formula & symmetry & system & functional & result \\
\hline
trigonal Bi$_2$InSb$_3$Te$_9$ & P3m1 & $\mathrm{Zr_{Bi}}$ (site 1 of 2), 1 out of 6 & r2SCAN+rVV10 & substitution energy E$_{sub}$ -1.53 eV \\
Heusler Co$_2$FeGe & Fm$\bar{3}$m & $\mathrm{Ti_{Fe}}$, 1 out of 8 & PBEsol+DMFT & long-time d-shell moment in the paramagnet (maximum over sites) 2.585 Bohr magnetons; largest instantaneous d-shell magnetic moment 2.769 Bohr magnetons \\
cubic Co$_7$Fe & Fm$\bar{3}$m & - & DFT (PBEsol) & electronic DOS in a window of about ±0.4 eV centered on the Fermi energy 1.132 states/eV per atom; near-E$_F$ spin polarization -48.36 %; largest atomic spin magnetic moment 2.530 Bohr magnetons \\
tetragonal AlAu$_3$Ca$_2$Ga$_4$ & P$\bar{4}$m2 & neutral $\mathrm{V_{Ca}}$, 30-atom supercell, referenced to the pure elements & SevenNet-0 (machine-learned potential) & formation energy 2.43 eV \\